Computed values

Q: What does harmonic transition-state theory on rev-vdW-DF2 give for the reaction MoOCl4* → MoOCl3* + Cl* on Mo(110) (remark: this method missed its lab check on barriers; the saddle has no imaginary mode on a rigid slab; it probably has a faster way to split; the saddle is mainly another motion than the bond's breaking)?
A: The log10(k1/s⁻¹), forward step, T = 200 °C is 12.2, the log10(k1/s⁻¹), forward step, T = 300 °C is 12.2, the log10(k1/s⁻¹), forward step, T = 400 °C is 12.2, the log10 of the reverse rate constant in s⁻¹ at 300 °C, per site at unit coverages is 3.3 and the reactive sticking coefficient at 300 °C (log10) is 0.0.

Q: What does RPBE on rescaled r2SCAN geometries give for a free-standing (111) slab, 0.78 nm thick, of RuAl in Pm-3m (9 atomic layers, both faces Al-terminated, with 6.5 N atoms/nm² adsorbed in an ordered layer on the top face)?
A: The DOS(EF) normalised by the number of atoms in the conductor is 0.519 states/(eV atom).

Q: What does r2SCAN+rVV10//rev-vdW-DF2 give for Cl-covered NiSi2(111) surface with Si termination (atomic Cl adlayer) (1.15 nm² cell) (remark: not checked against measurements; the surface itself rearranges; may be far too high, as forms that rebuild the surface were set aside)?
A: The adlayer formation energy per adsorbate at 12.2/nm², with gas-phase Cl2 as the reference state is -1.61 eV and the adlayer formation energy per adsorbate at 13.0/nm², with gas-phase Cl2 as the reference state is -1.43 eV.

Q: What does PBEsol on HSE06+D3(BJ) geometries give for an O dangling bond (backed by one Al) (charge +1; 0.2 Å into the amorphous Al2O3 from the interface; nearest its centre are O at 0.0 Å, S at 1.5 Å and Al at 1.9 Å) in a stack of amorphous Al2O3 film on a monolayer of MoS2 (remark: atoms' shifts narrowly missed their lab check; one small model of the interface; atoms move off their sites)?
A: The defect-induced initial-state O 1s core-level shift for one atom 0.0 Å from the defect center is 2.09 eV, the defect-induced initial-state S 2p core-level shift for one atom 1.5 Å from the defect center is 2.49 eV, the defect-induced initial-state Al 2p core-level shift for one atom 1.9 Å from the defect center is 1.00 eV, the defect-induced initial-state O 1s core-level shift for one atom 2.6 Å from the defect center is -0.09 eV, the defect-induced initial-state O 1s core-level shift for one atom 2.8 Å from the defect center is 0.43 eV and the defect-induced initial-state O 1s core-level shift for one atom 3.0 Å from the defect center is -0.06 eV.

Task: estimate the r2SCAN result for an O atom (bonded to 2 In, 1 Ga and 1 Zn; to 2 In and 1 Ga without the defect; 3.20 Å from the defect) at interstitial H (charge -1; as H on metal; nearest metals In at 1.8 Å, In at 1.9 Å, Ga at 3.1 Å, Ga at 3.2 Å and Zn at 3.4 Å) in glassy InGaZnO4 (remark: such values missed their lab check; a learned potential made the glass; usually not the lowest form at this charge; includes a lasting rearrangement of the glass).
Answer: ¹⁷O C_Q 4.95 MHz and quadrupolar asymmetry 0.77

Task: estimate the r2SCAN+rVV10 result for an MFM capacitor at V = 0 (film: Pca21 Hf0.5Zr0.5O2 (001), both electrodes: W (110)) (8 cation planes thick, ordered alloy, at -2% biaxial strain, bcc W strained to fit the film, abrupt single-domain model, polarization counted from cubic fluorite, planes counted from the interface that the polarization points away from) (remark: not checked against measurements).
Answer: out-of-plane polar shift between the cation and anion sublattices at cation layer 2 0.30 Å, out-of-plane polar shift between the cation and anion sublattices at cation layer 3 0.31 Å, out-of-plane polar shift between the cation and anion sublattices at cation layer 4 0.32 Å, out-of-plane polar shift between the cation and anion sublattices at cation layer 5 0.32 Å, out-of-plane polar shift between the cation and anion sublattices at cation layer 6 0.32 Å and out-of-plane polar shift between the cation and anion sublattices at cation layer 7 0.32 Å

Q: What does PBEsol + defect scattering theory give for an Al vacancy in CuAl in C2/m (the 4i Al site whose nearest neighbor is Cu at 2.50 Å, cell with β = 125°) (remark: not checked against measurements)?
A: The direction-averaged residual resistivity per atomic percent in the dilute limit is 8.51 μΩ cm per at.%.

Task: estimate the CCSD(T)//PBE0-D3(BJ) result for the gas-phase reaction NbF5(OMe2) → NbF5 + Me2O (remark: not checked against measurements).
Answer: reaction enthalpy for bond cleavage at 298 K 104.6 kJ/mol

Q: What does ωB97M-V without VV10//ωB97X-D3(BJ) give for gaseous MoF2(NH2) (name: amidodifluoromolybdenum) (remark: not checked against measurements)?
A: The rotationally averaged electronic polarisability in the static limit is 7.15 Å3.

Task: estimate the CCSD(T)//ωB97X-D3(BJ) result for gaseous NbI (name: niobium monoiodide) (remark: not checked against measurements; a ground state's spin is unsure; probably a little low, as the bonds to iodine come out too short).
Answer: VDE (anion) 1.36 eV

Task: estimate the HSE06-D3(BJ)//r2SCAN+rVV10 result for the reaction O-[C6H15Si]* + MoCl5 → O-MoCl4* + [C6H15Si]Cl at a full inhibitor layer of butyl(dimethylamino)dimethylsilane (bound by SiMe2(nBu)(NMe2) + H* → SiC6H15* + C2H7N; 2.1 per nm²), less one molecule per cell, on amorphous SiO2 with 4.1 OH per nm² (1.45 nm² cell) (remark: not checked against measurements; one patch of a glass that a learned potential made; the slab has a lower form).
Answer: ΔETS (vs. separated reactants) 1.40 eV, activation energy from the adsorbed state 2.28 eV, energy of the adsorbed products relative to the separated reactants -0.11 eV and net reaction energy with reactants and products at infinite separation 0.05 eV

Task: estimate the r2SCAN+rVV10//rev-vdW-DF2 result for cyclo[CCH2CHCHCHCHCH2CH] adsorbed on θ-phase CuAl2(001) with Al termination (remark: the same calculation in rev-vdW-DF2 missed its lab check).
Answer: E_form using CH4 gas and H2 gas as references 9.39 eV